DFT results

HSE06 hybrid DFT run on baddeleyite-type HfO2, defect pair of F incorporated on the O sublattice and Mg incorporated on the Hf sublattice (FO–MgHf) finished: magnetic moment (q = -1) = 0 Bohr magnetons